Calculated properties

When a Br atom (bonded to Ti, and to Ir of the surface; one of 3 alike) of intact adsorbed TiBr4 on Ir(111), with a quarter layer of O in fcc hollows (2×2) (coverage 0.98 per nm²) is calculated with r2SCAN ΔSCF on r2SCAN+rVV10 geometries (remark: not checked against measurements; at best metastable, as a reacted form is lower; a bond of the surface opens), the Br 3d5/2 BE shift (after adding the work function of the surface without adsorbates, reference: Br attached to Ti in TiBr₄ vapor) is -1.84 eV, the Br 3d5/2 BE shift, initial-state part (adsorbate-free surface WF added, reference: Br bonded to Ti in gas-phase TiBr₄) is 0.52 eV and the Br 3d5/2 BE shift due to final-state effects, referenced to Br bound to Ti in TiBr₄ vapor (WF of the adsorbate-free surface added to the BE) is -2.36 eV. When the band of the rock of NH2 bonded to Al (mixed with the Al-N stretch of NH2 bonded to Al; 2 modes per cell) at the reacting site after the step N-H* + MoO2Cl2 → N-MoO2Cl* + HCl on AlN(101̄0) passivated with one NH₂ group on every outermost Al and one H atom on every outermost N (computational cell 0.9 nm² in area) is calculated with rev-vdW-DF2 (remark: not checked against measurements; the product may have lower forms), the per-cell infrared absorption intensity for light polarized normal to the surface is 14 km/mol. When the reaction O-SiCl3* + H2O2 → O-SiCl2(OOH)* + HCl (co-reactant's ligand exchange; following O-H* + SiCl4 → O-SiCl3* + HCl; the grafted Si is bonded to one O of the surface) on SiO₂(101) (α-cristobalite, 4.9 single silanols/nm²) (simulation box cross-sectional area: 1.63 nm2) is calculated with transition-state theory on HSE06-D3(BJ)//r2SCAN+rVV10 with a CCSD(T) cluster correction (remark: r2SCAN+rVV10 missed its lab check on barriers), the lg(r/s⁻¹) per vacant site for reaction from the gas phase at 100 °C and 1 Torr is -6.4, the lg(r/s⁻¹) per vacant site for reaction from the gas phase at 200 °C and 1 Torr is -5.1, the lg(r/s⁻¹) per vacant site for reaction from the gas phase at 300 °C and 1 Torr is -4.3, the lg(r/s⁻¹) per vacant site for reaction from the gas phase at 400 °C and 1 Torr is -3.7, the log10 of the rate constant (s⁻¹) for reaction from the adsorbed state at 100 °C is -2.7 and the log10 of the rate constant (s⁻¹) for reaction from the adsorbed state at 200 °C is 0.1. We ran rev-vdW-DF2 on SiH₂I on PtSi(011) (axes b < a < c), Si termination, precovered with 5.1 F per nm² (slab area 1.58 × 10⁻¹⁴ cm² per cell) and found that its net Bader charge of the adsorbate is 0.48 e, its adsorption-induced work function change is -0.37 eV and its highest unscaled harmonic adsorbate frequency ω_max is 2185 1/cm. We ran r2SCAN+rVV10 on a shorted capacitor of wurtzite AlN (0001) between Pt(111) electrodes (8 cation planes thick, fcc Pt strained to fit the film, abrupt single-domain model, with 1/3 N added for each outermost cation at its top interface, polarized away from the top interface, planes counted from the interface that the polarization points away from) (remark: not checked against measurements; an electrode reconstructed) and found that its Bader charge averaged over the cations in cation plane 7 is 2.40 e and its Bader charge averaged over the cations in cation plane 8 is 2.35 e. When the P21/c monoclinic phase of ZrO₂ with Si dopants on 3.12% of cation sites and Ce co-dopants on 3.12% (zero stress, one Zr₃₀SiCeO₆₄ special quasirandom structure (SQS)) is calculated with r2SCAN+rVV10, the Z*(Si), mean is 3.88 e, the Z*(Zr), mean is 5.30 e, the Z*(Ce), mean is 5.46 e and the Z*(O), mean is -2.63 e. We ran r2SCAN on a Zn atom (bonded to 4 O; 3.39 Å from the defect) at an O vacancy holding one H (charge -1; as H on metal; the missing O was bonded to 1 In and 2 Ga; nearest metals In at 1.8 Å, Ga at 1.8 Å, Ga at 2.4 Å, Zn at 2.8 Å and In at 2.9 Å) in a-In–Ga–Zn–O with cation ratio In:Ga:Zn = 2:3:1 (remark: not checked against measurements; a learned potential made the glass; metals trap two of the electrons, and in HSE06 such forms are almost never as stable as charge +1; without the cell's charged background, about 0.2 eV higher per unit of positive charge; with the core hole its sign may differ) and found that its initial-state ΔBE(Zn 1s) vs. the Zn mean in the defect-free film is -0.23 eV and its initial-state ΔBE(Zn 1s) vs. the same atom without the defect is -0.21 eV. When the band of the antisymmetric C-H stretch of CH3 bonded to N (the lower in wavenumber of 2 such; one mode per cell) at the reacting site after the step SiMe3(NMe2) → SiMe3* + NMe2* on pristine InP(110) (computational cell 1.5 nm² in area) is calculated with PBEsol (remark: the product may have lower forms), the d_avg of the bonds involved in the stretching mode is 1.115 Å.